Calculated properties

| compound | space group | case | method | result |
|---|---|---|---|---|
| Ac1 Br2 I1 | No. 63 | ε_[010] = +3%, uniaxial | PBEsol | softest optical mode frequency at q = 0 (negative if unstable) 40.15 cm-1; ε∞ (isotropic average) 4.837; directionally averaged long-wavelength refractive index 2.199 |
| tantalum monocarbide | No. 189 | lattice fixed to that of TaN | PBEsol | softest optical mode frequency at q = 0 (negative if unstable) 83.45 cm-1 |
| rhombohedral perovskite LaCuO3 | - | - | PBEsol | softest optical mode frequency at q = 0 (negative if unstable) 52.05 cm-1 |
| strontium lanthanum niobium oxide (Sr2LaNbO6) | No. 148 | - | r2SCAN | softest optical mode frequency at q = 0 (negative if unstable) 64.31 cm-1; ε∞ (isotropic average) 4.280; directionally averaged long-wavelength refractive index 2.069; birefringence (ne − no) -0.018 |